Simulation summary

compound	space group	theory	result
MnFeSi2	P21	r²SCAN	site magnetic moment (max.) 2.15 Bohr magnetons; saturation magnetization 0.79 T; abs(P(E_F)) 77 %; energy of the lowest non-ferromagnetic order relative to the ferromagnetic state 9 meV per magnetic atom
Li4Fe2Cr3V3O16	Cm	r2SCAN+U	crystallographic density D_x 4.23 g/cm³; energy relative to competing phases 63 meV/atom